low-density amorphous structure of InGaZnO₄ at 4.75 grams per cubic centimetre, O atom (bonded to 2 Ga and 1 Zn at 1.83 to 2.07 Å), sample 6, generated by quenching, no defect introduced by HSE06 on r²SCAN geometries (remark: such values missed their lab check; a learned potential made the glass) -> ¹⁷O NMR quadrupolar coupling parameter C_Q -5.23 MHz